Formula  Space group  Functional  Remark  Excess enthalpy over a mechanical mixture of I$\bar{4}$m2 AlB$_{2}$N$_{3}$ and I$\bar{4}$m2 AlB$_{2}$P$_{3}$ [meV atom⁻¹]
Al$_{2}$B$_{4}$P$_{5}$N  C222, orthorhombic  DFT-PBEsol  -  252.1
Al$_{2}$B$_{4}$PN$_{5}$  C222, orthorhombic  RPBE  doubtful: it includes the strain energy of another functional's geometry  166.9